Within harmonic transition-state theory on r²SCAN+rVV10//rev-vdW-DF2, the dissociation step *Al(CH$_3$)$_3$ → *Al(CH$_3$)$_2$ + *CH$_3$ on Br/Mo(321) with 6.3 Br atoms per nm² already on the surface (lateral cell area: 1.11 nm²) (remark: the same calculation in rev-vdW-DF2 missed its lab check on clean surfaces' barriers; may be too fast, as any rise to the separated fragments isn't counted) is found to have a log10 of the reaction probability per collision from the gas (300 °C, if the layer doesn't block it) of -0.8.

Within harmonic transition-state theory on r²SCAN+rVV10//rev-vdW-DF2, the reaction Ru(tmm)(CO)3* → Ru(tmm)(CO)2* + CO* on Ru(10-15) precovered with 11.8 H per nm² (1.69 nm² cell, tmm: trimethylenemethane) (remark: the same calculation in rev-vdW-DF2 missed its lab check on clean surfaces' barriers; may be too fast, as any rise to the separated fragments isn't counted) is found to have a log10 of the reaction probability per collision from the gas (300 °C, if the layer doesn't block it) of 0.0.

chd* → cyclo[CH$_2$CHCHCHCHCH]* + H* on the (111) facet of Rh precovered with 7.9 CO per square nanometre (1.01 nm² cell, chd: 1,3-cyclohexadiene) was studied in harmonic transition-state theory on optB88-vdW//rev-vdW-DF2 (remark: the same calculation in rev-vdW-DF2 missed its lab check on clean surfaces' barriers; any barrier to entering the layer is left out), where its log10 of the reaction probability per collision from the gas (300 °C, if the layer doesn't block it) equals 0.0.

Within harmonic transition-state theory on rev-vdW-DF2, the reaction O3* → O2* + O* on Ir(111) precovered with 1.9 acac per nm² (1.61 nm² cell, acac: acetylacetonate) (remark: this method missed its lab check on clean surfaces' barriers; no saddle was found on the path) is found to have a log10 of the reaction probability per collision from the gas (300 °C, if the layer doesn't block it) of 0.0.

Within harmonic transition-state theory on optB88-vdW//rev-vdW-DF2, the reaction AlH3(N(CH3)3)* → AlH3* + N(CH3)3* on Al-terminated RuAl(100) precovered with 22.3 Ru per nm² (lateral cell area: 1.07 nm²) (remark: the same calculation in rev-vdW-DF2 missed its lab check on clean surfaces' barriers; the layer has a lower arrangement that the search missed; the program warned about an electronic state; the layer is metastable; may be too fast, as any rise to the separated fragments isn't counted) is found to have a log10 of the reaction probability per collision from the gas (300 °C) of 0.0.

the reaction Ni(CH2CHCH2)(Cp)* → Ni(cyclo[CCHCHCHCH])(CH2CHCH2)* + H* on Ni/Si-terminated NiSi(111) precovered with 4.3 I per nm² (lateral cell area: 1.16 nm²) was studied in harmonic transition-state theory on rev-vdW-DF2 (remark: this method missed its lab check on clean surfaces' barriers; the barrier may be too high, as the path starts above the reactants' lowest state; the layer rearranges into a higher form than its reference, and a lower one may exist; any barrier to entering the layer is left out; may be too fast, as any rise to the separated fragments isn't counted), where its log10 of the reaction probability per collision from the gas (300 °C, if the layer doesn't block it) equals -4.8.

Within harmonic transition-state theory on RPBE//rev-vdW-DF2, the surface reaction SiH$_2$I$_2$* → SiHI$_2$* + H* over Si-terminated CoSi$_2$(111) with a preadsorbed ethylcyclopentadienyl density of 3.4 per nm² (lateral cell area: 1.49 nm²) (remark: the layer has a lower arrangement that the search missed; the barrier may be too low, as DFT didn't follow the whole path) is found to have a log10 of the reaction probability per collision from the gas (300 °C, if the layer doesn't block it) of -26.6.

Within harmonic transition-state theory on r²SCAN+rVV10//rev-vdW-DF2, the reaction SiH2I2* → SiH2I* + I* on Si-terminated Mo3Si(110) precovered with 7.4 Br per nm² (1.35 nm² cell) (remark: the same calculation in rev-vdW-DF2 missed its lab check on clean surfaces' barriers; the layer rearranges into a higher form than its reference, and a lower one may exist; any barrier to entering the layer is left out) is found to have a log10 of the reaction probability per collision from the gas (300 °C, if the layer doesn't block it) of -17.2.

Within harmonic transition-state theory on r²SCAN+rVV10//rev-vdW-DF2, the decomposition of adsorbed WO$_2$ to adsorbed WO and adsorbed O on silicon-terminated tetragonal WSi$_2$(112) with 12.1 preadsorbed oxygen atoms per square nanometer (lateral cell area: 1.24 nm²) (remark: the same calculation in rev-vdW-DF2 missed its lab check on clean surfaces' barriers; the surface itself rearranges; the layer rearranges into a higher form than its reference, and a lower one may exist; may include a further rebuilding of the surface; any barrier to entering the layer is left out; no saddle, and the path may rise further) is found to have a log10 of the reaction probability per collision from the gas (300 °C, if the layer doesn't block it) of 0.0.

Within harmonic transition-state theory on r²SCAN+rVV10//rev-vdW-DF2, the decomposition of SiH$_2$I$_2$* to SiHI$_2$* + H* over silicon-terminated NbSi$_2$(10$\bar{1}$2) with preadsorbed chlorine (9.1 atoms/nm²) (lateral cell area: 1.53 nm²) (remark: the same calculation in rev-vdW-DF2 missed its lab check on clean surfaces' barriers; the layer has a lower arrangement that the search missed; the surface itself rearranges; counts from the reactant's rearranged layer; the top may be too high, as its layer is in a higher form than the reactant's; the search may have missed a lower arrangement of the layer; may include a further rebuilding of the surface) is found to have a log10 of the reaction probability per collision from the gas (300 °C, if the layer doesn't block it) of -18.4.

Within harmonic transition-state theory on optB88-vdW//rev-vdW-DF2, the reaction Al(CH3CH(CH2)CH3)3* → Al(CH3CH(CH2)CH3)2* + CH3CH(CH2)CH3* on Al-terminated θ-CuAl2(001) precovered with 7.1 Cl per nm² (1.83 nm² cell) (remark: the same calculation in rev-vdW-DF2 missed its lab check on clean surfaces' barriers; the surface itself rearranges; the layer rearranges into a higher form than its reference, and a lower one may exist; any barrier to entering the layer is left out; may be too fast, as any rise to the separated fragments isn't counted) is found to have a log10 of the reaction probability per collision from the gas (300 °C, if the layer doesn't block it) of -5.2.

the decomposition of Ta(CH$_3$)$_3$Cl$_2$* to Ta(CH$_3$)$_3$Cl* + Cl* over silicon-terminated TaSi$_2$(10$\bar{1}$2) with preadsorbed tantalum (17.7 atoms/nm²) (lateral cell area: 1.53 nm²) was studied in harmonic transition-state theory on rev-vdW-DF2 (remark: this method missed its lab check on clean surfaces' barriers; the layer has a lower arrangement that the search missed; the barrier may be far too high, as the path may not begin at the reactant's lowest pose; the surface itself rearranges; may be too fast, as any rise to the separated fragments isn't counted), where its log10 of the reaction probability per collision from the gas (300 °C) equals 0.0.

the reaction TiCpCl3* → Ti(cyclo[CCHCHCHCH])Cl3* + H* on Si-terminated C54-TiSi2(111) precovered with 3.7 N(CH3)2 per nm² (lateral cell area: 1.36 nm²) was studied in harmonic transition-state theory on RPBE//rev-vdW-DF2 (remark: the layer rearranges into a higher form than its reference, and a lower one may exist; may be too fast, as any rise to the separated fragments isn't counted), where its log10 of the reaction probability per collision from the gas (300 °C, if the layer doesn't block it) equals -36.0.

Within harmonic transition-state theory on r²SCAN+rVV10//rev-vdW-DF2, the reaction CoCp(CO)2* → CoCp(CO)* + CO* on Co/Si-terminated CoSi(100) precovered with 6.4 Cl per nm² (lateral cell area: 1.56 nm²) (remark: the same calculation in rev-vdW-DF2 missed its lab check on clean surfaces' barriers; the barrier may be too high, as the path starts above the reactants' lowest state; any barrier to entering the layer is left out; the slab's lower magnetic state isn't used; may be too fast, as any rise to the separated fragments isn't counted) is found to have a log10 of the reaction probability per collision from the gas (300 °C, if the layer doesn't block it) of -1.2.